Q: What does PBEsol give for Rb2GeBr4 (I4/mmm) (on the lattice of Cs2GeBr4)?
A: The elastic stiffness constant C33 is 17.39 GPa, the elastic stiffness constant C44 is 4.85 GPa, the ν (Hill average) is 0.254, the longitudinal sound speed in the polycrystalline material is 2.499 km/s, the isotropic aggregate VS is 1.435 km/s and the θD from the mean sound velocity is 141.3 K.

Q: What does PET-MAD-S 1.6 (machine-learned potential) give for C4H7I2NS2 (Cc) (+2.4% uniaxial strain along [010], other dimensions held)?
A: The E_strained − E_unstrained is 0.288 meV/atom and the axial stress under uniaxial loading (tensile positive) is 0.240 GPa.

Task: estimate the MS0 result for CdGaGeInN₄ (I4̄, #82).
Answer: me* 0.09 mₑ

Q: What does r2SCAN give for Co₂O₆PdRh (R3, #146) (R3-ordered, unlike-pair fraction 100%)?
A: The maximum site-projected spin moment is 2.461 μB.

Q: What does PBEsol give for Pb₂S₂SeZn (Cmc2₁, #36)?
A: The calculated minimum direct band gap is 1.227 eV.

Task: estimate the PBEsol result for Ag₂CrPt₉ (P4/mmm, #123) (remark: doubtful).
Answer: net magnetic moment μ 0.22 μ_B/atom

Q: What does HSE06 give for CdHfPd₂ (Fm3̄m, #225)?
A: The V/N is 17.4 Å³/atom.

Q: What does PBEsol give for F₆InPd (P1̄, #2) (remark: doubtful: the average over energy may be far from the value at the Fermi level itself, and can even change the other way)?
A: The electronic DOS in a window of about ±0.2 eV centered on the Fermi energy is 0.592 states/eV per atom.

Q: What does MS-PBEl give for HgPb₂STe₂ (I4/mmm, #139) (P = 4.5 GPa)?
A: The electronic DOS in a window of about ±0.2 eV centered on the Fermi energy is 0.106 states/eV per atom.

Task: estimate the HSE06+D3 result for BF₁₅O₃Te₃ (P6₃/m, #176) ((0001) plane strained biaxially by -3%).
Answer: me* 1.05 mₑ

Task: estimate the HSE06 result for Li2HgSiS2Se2 (C2).
Answer: crystal density 4.270 g/cc and average nearest-neighbour interatomic distance 2.311 Å

Q: What does PET-OMat-S (machine-learned potential) give for Al₃Mg (I4/mmm, #139) (using the VAl₃ cell parameters)?
A: The GH is 52.52 GPa, the E_VRH is 139.0 GPa, the elastic stiffness constant C11 is 202.7 GPa, the elastic stiffness constant C12 is 143.4 GPa, the elastic stiffness constant C13 is 83.49 GPa and the elastic stiffness constant C33 is 175.8 GPa.